Simulation summary

Q: What does LDA give for polar orthorhombic (Pca21) ZrO2 with In on 6.25% of the cation sites and compensating vacancies on 1.56% of the O sites (ε = +2% (biaxial), (111) film, Zr30In2O63 SQS supercell, uniform P reversal along the tetragonal-mediated path) (remark: the same calculation in r2SCAN+rVV10 missed its lab check; probably an upper bound; real films switch at far lower fields)?
A: The homogeneous-switching coercive field from the path's steepest slope, forward is 6.7 MV/cm and the intrinsic coercive field from the maximum slope of the switching path, backward is 6.6 MV/cm.

Q: What does r2SCAN give for GaN (wurtzite), Ca content 33.3% and Nb content 16.7% of cation sites (fully relaxed, one Ga24Ca16Nb8N48 SQS, uniform switching through the layered hexagonal (P6_3/mmc) structure) (remark: the same calculation in r2SCAN+rVV10 missed its lab check; real films switch at far lower fields)?
A: The homogeneous-switching coercive field from the path's steepest slope, forward is 15.7 MV/cm and the intrinsic coercive field from the maximum slope of the switching path, backward is 18.3 MV/cm.

Task: estimate the PBEsol result for the noncentrosymmetric orthorhombic Pca2₁ polymorph of ZrO2 ((011)-oriented film under +2% epitaxial (biaxial) strain, coherent switching in which polar and spacer layers interchange) (remark: the same calculation in r2SCAN+rVV10 missed its lab check; real films switch at far lower fields).
Answer: homogeneous-switching coercive field from the path's steepest slope, forward 10.0 MV/cm and intrinsic coercive field from the maximum slope of the switching path, backward 9.7 MV/cm

Q: What does r2SCAN give for polar orthorhombic (Pca21) HfO2 with Lu on 6.25% of the cation sites and compensating vacancies on 1.56% of the O sites ((111) film, 0% biaxial strain, Hf30Lu2O63 SQS cell, homogeneous polarization switching with polar and spacer layers interchanged) (remark: the same calculation in r2SCAN+rVV10 missed its lab check; real films switch at far lower fields)?
A: The homogeneous-switching coercive field from the path's steepest slope, forward is 14.9 MV/cm and the intrinsic coercive field from the maximum slope of the switching path, backward is 13.1 MV/cm.

Q: What does LDA give for AlN (wurtzite), Ca content 16.7% and Hf content 16.7% of cation sites (biaxially strained (0%) (0001) film, single Al32Ca8Hf8N48 SQS, coherent polarization reversal through the layered hexagonal phase) (remark: the same calculation in r2SCAN+rVV10 missed its lab check; real films switch at far lower fields)?
A: The homogeneous-switching coercive field from the path's steepest slope, forward is 25.2 MV/cm and the intrinsic coercive field from the maximum slope of the switching path, backward is 25.5 MV/cm.

Q: What does PBEsol give for cation-codoped polar orthorhombic HfO2 containing Sr (6.25% of cation sites) and Nb (12.5% of cation sites) (unstressed, one Hf26Nb4Sr2O64 SQS, uniform polarization inversion, SA-type oxygen displacement across the cation planes, Pbcm structure on the path) (remark: the same calculation in r2SCAN+rVV10 missed its lab check; real films switch at far lower fields)?
A: The homogeneous-switching coercive field from the path's steepest slope, forward is 15.5 MV/cm and the intrinsic coercive field from the maximum slope of the switching path, backward is 17.1 MV/cm.

Task: estimate the PBEsol result for AlN (wurtzite), Ga content 8.33% and Lu content 8.33% of cation sites (fully relaxed, one Al40Ga4Lu4N48 SQS, uniform switching through the layered hexagonal (P6_3/mmc) structure) (remark: the same calculation in r2SCAN+rVV10 missed its lab check; real films switch at far lower fields).
Answer: homogeneous-switching coercive field from the path's steepest slope, forward 26.3 MV/cm and intrinsic coercive field from the maximum slope of the switching path, backward 26.5 MV/cm

Q: What does LDA give for polar orthorhombic (Pca21) HfO2 with Pr on 6.25% of the cation sites and compensating vacancies on 1.56% of the O sites (unstressed, one Hf30Pr2O63 SQS, uniform polarization inversion, SA-type oxygen displacement across the cation planes, Pbcm structure on the path) (remark: the same calculation in r2SCAN+rVV10 missed its lab check; real films switch at far lower fields)?
A: The homogeneous-switching coercive field from the path's steepest slope, forward is 19.0 MV/cm and the intrinsic coercive field from the maximum slope of the switching path, backward is 18.4 MV/cm.